Crystal	Space group	Method	Remark	Result
Mn2CoPtNi2	P4mm	DFT (LDA)	-	lowest optical phonon frequency at Γ (imaginary shown as negative) 111.0 1/cm
Nb<sub>3</sub>MnSi<sub>2</sub>Sn<sub>2</sub>	P-6m2, no. 187	DFT-PBEsol	-	lowest optical phonon frequency at Γ (imaginary shown as negative) 57.25 1/cm
Mg<sub>2</sub>Cu	Fm-3m, no. 225	DFT-PBEsol	-	lowest optical phonon frequency at Γ (imaginary shown as negative) 194.5 1/cm
GaSbO<sub>4</sub>	Pnc2, no. 30	PET-OMat-S (machine-learned potential)	-	lowest optical phonon frequency at Γ (imaginary shown as negative) 149.1 1/cm
MgAlBr<sub>6</sub>	Fm-3m, no. 225	AM05	-	lowest optical phonon frequency at Γ (imaginary shown as negative) -42.82 1/cm
Sr<sub>2</sub>BiPO<sub>6</sub>	Cmc2<sub>1</sub>, no. 36	MACE-MPA-0 (machine-learned potential)	-	lowest optical phonon frequency at Γ (imaginary shown as negative) 59.11 1/cm
Sc<sub>4</sub>GaC<sub>2</sub>Pb	P-6m2, no. 187	PET-OMat-S (machine-learned potential)	-	lowest optical phonon frequency at Γ (imaginary shown as negative) 46.31 1/cm
AgRhSi<sub>2</sub>	P2<sub>1</sub>/m, no. 11	PET-OMat-S (machine-learned potential)	-	lowest optical phonon frequency at Γ (imaginary shown as negative) 63.76 1/cm
Rh<sub>3</sub>Ni<sub>5</sub>	I-4m2, no. 119	PET-OMat-S (machine-learned potential)	-	lowest optical phonon frequency at Γ (imaginary shown as negative) 124.1 1/cm
ZrSi5C6	P-4m2	PET-MAD-S 1.6 (machine-learned potential)	-	lowest optical phonon frequency at Γ (imaginary shown as negative) 118.5 1/cm
CaOF	C2/m, no. 12	PBEsol+D3(BJ)-ATM	-	lowest optical phonon frequency at Γ (imaginary shown as negative) 145.5 1/cm; average ε<sub>∞</sub> 2.769; orientationally averaged refractive index in the long-wavelength limit 1.664
LaMoO4	I41/a	PET-OMat-S (machine-learned potential)	-	lowest optical phonon frequency at Γ (imaginary shown as negative) -35.47 1/cm
BaGe<sub>7</sub>P<sub>10</sub>	P1, no. 1	PET-MAD-S 1.6+D3(BJ) (machine-learned potential)	-	lowest optical phonon frequency at Γ (imaginary shown as negative) 54.26 1/cm
Hf<sub>2</sub>TaW<sub>6</sub>	C2/m, no. 12	DFT-PBEsol	-	lowest optical phonon frequency at Γ (imaginary shown as negative) 115.5 1/cm
TiZr2CrN4	R3m	PET-OMat-S (machine-learned potential)	-	lowest optical phonon frequency at Γ (imaginary shown as negative) 120.3 1/cm
CuCd<sub>2</sub>AlTe<sub>4</sub>	I-42m, no. 121	PET-MAD-S 1.6 (machine-learned potential)	-	lowest optical phonon frequency at Γ (imaginary shown as negative) 45.98 1/cm
Dy2RePt3Si4	P-4m2	MACE-MPA-0 (machine-learned potential)	-	lowest optical phonon frequency at Γ (imaginary shown as negative) 59.72 1/cm
UAu<sub>2</sub>	P6/mmm, no. 191	DFT-PBEsol	not the ground state	lowest optical phonon frequency at Γ (imaginary shown as negative) 68.05 1/cm
Li<sub>7</sub>VO<sub>6</sub>	R3, no. 146	PET-OMat-S+D3(BJ) (machine-learned potential)	-	lowest optical phonon frequency at Γ (imaginary shown as negative) 188.8 1/cm
Ba<sub>4</sub>PtLi	C2/m, no. 12	DFT-PBEsol	-	lowest optical phonon frequency at Γ (imaginary shown as negative) 28.85 1/cm
RePd7Pt	Imm2	PET-OMat-S (machine-learned potential)	-	lowest optical phonon frequency at Γ (imaginary shown as negative) 98.58 1/cm
HfZr2PdNi3P4	Pm	SevenNet-l3i5 (machine-learned potential)	-	lowest optical phonon frequency at Γ (imaginary shown as negative) 86.65 1/cm
InZnBi	Cm	PET-OMAD-S (machine-learned potential)	-	lowest optical phonon frequency at Γ (imaginary shown as negative) 19.58 1/cm
AgCu	P4/mmm	EAM (force field)	doubtful: it relaxed to a cell whose proportions differ from the given one's by over 8%	lowest optical phonon frequency at Γ (imaginary shown as negative) 138.0 1/cm